First-principles data

When the band of the Si-O stretch of OH bonded to Ga and Si (mixed with the Si-O stretch of OH bonded to Hf and Si; one mode per cell) at the reacting site after the step Ga-O-H* + HfCl4 → Ga-O-HfCl3* + HCl (earlier: GaMe3 binds at O-H and loses Me as CH4, then H2O replaces the grafted group's Me with OH, releasing CH4 (twice)) on α-cristobalite SiO2(101) with 4.9 single silanols per nm² (1.6 nm² cell) is calculated with DFT-PBEsol (remark: not checked against measurements; another conformer than in r2SCAN+rVV10; the product may have lower forms; rough, from few k-points), the IR intensity per cell summed over both in-plane directions is 370 km/mol.
We ran r2SCAN+rVV10 on the reaction O-H* + Ti(NMe2)4 → O-Ti(NMe2)3* + HNMe2 (first ligand exchange) on Si(100)-(2×1) with one Si–OH and one Si–H on every dimer (same-side OH ordering along the row) (simulation box cross-sectional area: 1.18 nm2) and found that its out-of-plane dipole moment change per cell from the starting surface to the transition state (outward positive) is 0.33 e Å, its net Hirshfeld charge on the reacting O centre at the saddle point is -0.30 e, its net Hirshfeld charge on the reacting H centre at the saddle point is 0.07 e, its net Hirshfeld charge on the reacting Ti centre at the saddle point is 0.86 e, its net Hirshfeld charge on the reacting N centre at the saddle point is -0.22 e and its net change over the step in the simulation cell's out-of-plane dipole (positive outwards, initial surface to final surface, any gas-phase product removed) is 0.38 e Å.
When Si on Al's site next to Zr on Al's site in wurtzite AlN [P63mc] (charge +1, C1 symmetry, atom: the defect's Si, with 4 N as neighbours) is calculated with DFT (r2SCAN), the highest single-atom vibrational wavenumber with all other atoms frozen is 584 cm⁻¹, the single-atom vibrational frequency along the axis of intermediate stiffness with all other atoms frozen is 555 cm⁻¹ and the Einstein wavenumber along the softest principal axis (all other atoms fixed) is 532 cm⁻¹.
We ran PBE0-D3(BJ) on r2SCAN+rVV10 geometries on the reaction Ga-O + NH3 → Ga-NH2 + H-O of one molecule with one Ga-O bond in amorphous Ga2O3 (at one 2.01 Å bond picked as typical, with the attacked Ga bonded to 6 O, and the leaving O to 3 Ga at angles of 112° and 136° to the bond) (remark: the same calculation in r2SCAN+rVV10 missed its lab check on reaction energies; a learned potential made the glass; other bonds change too; the search is unsure in glasses with a metal; includes a lasting rearrangement of the glass) and found that its energy change on reaction, starting from the free gas and the gas-free glass (negative when favoured) is 1.59 eV.